Calculated properties

Compound	Symmetry	System	Functional	Remark	Result	experiment
ordered Sn<sub>0.75</sub>Ge<sub>0.25</sub>O<sub>2</sub>	P-4m2, tetragonal	at a pressure of 2.5 GPa	rigid-ion Morse (force field)	-	min. optical phonon freq. at Γ (imag. as negative) 62.69 cm⁻¹	-
As2Sb2SeSTe4	P2/m, monoclinic	-	r2SCAN+D3(BJ)	without LO-TO splitting	ω<sub>max</sub>(Γ) 216 cm⁻¹	-
InGaSb2	C222	-	PBEsol	without LO-TO splitting	ω<sub>max</sub>(Γ) 158 cm⁻¹	-
Ta<sub>2</sub>MoWC<sub>2</sub>	P3m1, trigonal	-	LDA	-	computed bandgap energy 0.00 eV	-
W<sub>2</sub>MoS<sub>5</sub>Te	Cm, monoclinic	-	GFN1-xTB (tight binding)	doubtful	CBM effective mass 0.86 m0	-
MnCo2S4	P-1	-	HSE06	not the ground state	magnetization M 0.00 μB per atom	-
LiLa<sub>2</sub>CuO<sub>2</sub>S<sub>2</sub>	P-4m2, tetragonal	+0.8% (100) biaxial strain	r2SCAN+D4	-	static dielectric constant ε<sub>0</sub> 18.7	-
GaAl<sub>5</sub>N<sub>6</sub>	P31m, trigonal	-	PBEsol	-	bulk modulus B<sub>0</sub> 200 GPa	-
CoPtSi<sub>4</sub>	P4/mmm, tetragonal	at a pressure of 6 GPa	PBEsol+DMFT	-	computed bandgap energy 0.00 eV	-
LaAuSe<sub>2</sub>	Pnnm, orthorhombic	-	HSE06	-	crystallographic density D<sub>x</sub> 7.104 g/cm3; average nearest-neighbor distance 2.590 angstrom; a-axis length 6.592 angstrom; b-axis lattice constant 7.590 angstrom; c-axis lattice parameter 4.614 angstrom; average distance from the Se site to its first coordination shell 2.440 angstrom	-
MgZrCuZn	F-43m, cubic	-	SCAN	doubtful: it includes the strain energy of another functional's geometry	ΔE<sub>f</sub> -0.30 eV/atom	-
LaIr2Al3	P6/mmm	-	MACE-MPA-0 (machine-learned potential)	-	second-order elastic constant C<sub>44</sub> 62.72 GPa; Poisson's ratio from the Hill-averaged bulk and shear moduli 0.293; polycrystalline longitudinal sound velocity 4.650 km/s; v<sub>t</sub> (polycrystal) 2.518 km/s; Debye temperature derived from elastic moduli 316.9 K	-
ZrAg<sub>5</sub>	Cmmm, orthorhombic	-	r2SCAN	-	crystallographic density D<sub>x</sub> 9.586 g/cm3; average nearest-neighbor distance 2.882 angstrom; a-axis length 4.344 angstrom; b-axis lattice constant 12.33 angstrom; c-axis lattice parameter 4.078 angstrom; average distance from the Ag site to its 12 nearest neighbors 2.953 angstrom	-
InCdVBr<sub>6</sub>	P312, trigonal	at the lattice parameters of InMnVBr<sub>6</sub>	SevenNet-l3i5 (machine-learned potential)	-	min. optical phonon freq. at Γ (imag. as negative) 29.20 cm⁻¹	-
SrSc<sub>3</sub>Zn<sub>2</sub>	P4/mmm, tetragonal	-	r2SCAN	-	mean atomic volume 24.1 A^3/atom	-
MgSc<sub>2</sub>O	R3m, rhombohedral	-	PBEsol	-	second-order elastic constant C<sub>13</sub> 36.28 GPa; second-order elastic constant C<sub>33</sub> 154.9 GPa; second-order elastic constant C<sub>44</sub> 11.00 GPa; Poisson's ratio from the Hill-averaged bulk and shear moduli 0.375; polycrystalline longitudinal sound velocity 5.878 km/s; v<sub>t</sub> (polycrystal) 2.630 km/s	-
NaTl<sub>2</sub>NbSe<sub>4</sub>	I-42m, tetragonal	-	AM05	doubtful	harmonic mean of the directional hole effective masses 0.489 m0	-
FrTl2NbS4	I-42m	-	PBEsol	-	second-order elastic constant C<sub>44</sub> 1.78 GPa	-
LiC<sub>2</sub>HO<sub>2</sub>	P-1, triclinic	-	HSE06	doubtful: the step to a band edge, which was taken from another method's bands, may not hold here	computed bandgap energy 4.52 eV	-
La2SrIn	P4/mmm	-	HSE06	doubtful	density of states N(E) averaged over approximately E<sub>F</sub> ± 0.2 eV 1.241 states/eV per atom	-
B<sub>2</sub>NP	Pmn2<sub>1</sub>, orthorhombic	at a pressure of 12 GPa	PBEsol	-	min. optical phonon freq. at Γ (imag. as negative) 203.1 cm⁻¹	-
Na<sub>4</sub>GaI<sub>2</sub>Cl<sub>3</sub>	Cm, monoclinic	-	r2SCAN	-	crystallographic density D<sub>x</sub> 3.141 g/cm3; average nearest-neighbor distance 2.905 angstrom; a-axis length 14.18 angstrom; b-axis lattice constant 4.252 angstrom; c-axis lattice parameter 10.50 angstrom; interaxial angle β in the conventional cell 119.4 deg	-
1T-MnSe<sub>2</sub>	-	ε<sub>biax</sub> = +2.25% in the (0001) plane, all other strains zero	optB86b-vdW	-	magnetization M 0.95 μB per atom	MnSe2 (P-3m1): saturation moment per atom 1.3 μB (monolayer, film, approximate, MBE-grown on GaSe-seeded GaAs)
Sr<sub>3</sub>Ga<sub>4</sub>	Immm, orthorhombic	-	optB88-vdW	doubtful: it includes the strain energy of another functional's geometry	ΔE<sub>f</sub> -0.51 eV/atom	-